DFT results

Within DFT (PBEsol), SrCa2As2 (P-3m1) (+2.4% biaxial strain in the (0001) plane, other dimensions held) is found to have a strain energy Es of 10.42 meV atom⁻¹ and an average in-plane normal stress (+ tensile, − compressive) of 2.268 GPa.
FeV (Pm-3m) (ε_biax = -3% in the (001) plane, all other strains zero) was studied in PET-OMat-S (machine-learned potential), where its strain energy Es equals 30.47 meV atom⁻¹ and its average in-plane normal stress (+ tensile, − compressive) equals -14.46 GPa.